Computed values

- gaseous Pb(OH)4, name: tetrahydroxolead: binary-encounter-Bethe (BEB) theory on G0W0 levels//ωB97X-D3(BJ) (remark: not checked against measurements; too low, as an outer core shell is left out) electron energy at the peak of the ionization cross section 87 eV